formula  symmetry  theory  formation energy [eV per atom]
VPt12Pd3 intermetallic  P4/mmm  HSE06  -0.2